| Compound | Symmetry | Functional | Energy separation ΔE to the next valence band [eV] |
|---|---|---|---|
| triclinic C16H11F3O | P-1 | r2SCAN+rVV10 | 0.04 |
| trigonal BaBiIO6 | P312 | r²SCAN | 0.70 |
| rhombohedral Na3In3SnO8 | R-3m | r²SCAN | 0.00 |
| rhombohedral NaTlB2Br8 | R-3 | r2SCAN+rVV10 | 0.00 |
| Li2(OH)I | Pnma | r²SCAN | 0.00 |
| triclinic C10H10F3NO7 | P-1 | r2SCAN+rVV10 | 0.00 |
| rhombohedral TlDyIn2Cl6 | R3 | r2SCAN+rVV10 | 0.30 |
| CdGa4Sb4Se | R3m | r2SCAN+rVV10 | 0.00 |
| triclinic C7H5AlCl2O2 | P-1 | r2SCAN+rVV10 | 0.09 |
| Tb4OsCl4 | C2/c | r2SCAN+rVV10 | 0.01 |
| tetragonal BaSr4Ti5O15 | P4/mmm | r²SCAN | 0.00 |
| orthorhombic YAgSnS4 | Imma | r²SCAN | 0.15 |
| triclinic (NH4)2In2B2P4O16(OH)2 | P-1 | r²SCAN | 0.00 |
| orthorhombic Ba2CaF6 | Immm | r²SCAN | 0.00 |
| cubic trisodium hexahydroaluminate | - | r²SCAN | 1.52 |
| triclinic C7H11N3O3 | P-1 | r2SCAN+rVV10 | 0.24 |
| orthorhombic RbCuMgS2 | Cmme | r2SCAN+rVV10 | 0.25 |
| orthorhombic Na2LiInSb2 | Ibam | r2SCAN+rVV10 | 0.02 |
| monoclinic BaYCl5 | C2/c | r2SCAN+rVV10 | 0.00 |
| tetragonal RbAcNb2O7 | P4/mmm | r²SCAN | 0.00 |
| C17H20F2N4O3S | P1 | r2SCAN+rVV10 | 0.63 |
| wurtz-stannite Ag2ZnSiS4 | - | r²SCAN | 0.08 |
| monoclinic Ti2NiPtGe2 | Pm | r²SCAN | 0.01 |
| monoclinic C18H18Cl2N2 | P21/c | r2SCAN+rVV10 | 0.00 |
| trigonal barium titanium oxide | P-3m1 | r²SCAN | 0.00 |
| monoclinic C3H8S2 | P21/c | r2SCAN+rVV10 | 0.00 |
| tetragonal Hf2Ni2InSb | I-42d | r²SCAN | 0.00 |
| monoclinic Ag2MgF8 | P21/c | r²SCAN | 0.00 |
| tetragonal Ra2Ca2Bi2O | I4/mmm | r2SCAN+rVV10 | 0.00 |
| tetragonal Sr2BiH | P4/nmm | r2SCAN+rVV10 | 0.00 |
| BaGa2O4 | Cmc21 | r²SCAN | 0.00 |
| monoclinic Tl3IF2 | P21/m | r2SCAN+rVV10 | 0.00 |